DFT results

According to r2SCAN on HSE06 geometries, an Au_Al center in wurtzite AlN (charge -1, spin 1/2, about C3v symmetry, nucleus: N with 3 Al at 1.81 to 1.84 Å and 1 Au at 2.20 Å, 2.2 Å from the atom with the most spin, mean of 3 alike) (remark: in a test radical the isotropic part was over 25% off the all-electron value) has an isotropic part of the nitrogen-14 hyperfine tensor of 3.99 MHz and a ¹⁴N dipolar HFCC A_dip (A∥ = A_iso + 2A_dip) of 3.37 MHz.